Computed values

At the HSE06 on r2SCAN geometries level, an O atom (bonded to 1 In, 1 Ga and 1 Zn; 2.91 Å from the defect) at an O vacancy holding one H (charge -1; as H on metal; the missing O was bonded to 2 In and 1 Ga; nearest metals Ga at 1.6 Å, In at 2.1 Å, In at 2.7 Å, Ga at 3.5 Å and Ga at 3.6 Å) in a-InGaZnO₄ (cooling rate 270 K/ps) (remark: such values missed their lab check; a learned potential made the glass; it may ionize in a larger cell; metals trap two of the electrons, and in HSE06 such forms are almost never as stable as charge +1) shows a ¹⁷O C_Q of 5.17 MHz.